[DFT-PBEsol] WMo3C2 (P2), neutral C vacancy (site 4 of 4), 24-atom cell: density of states within about 0.4 eV of the Fermi energy = 0.557 states/eV per atom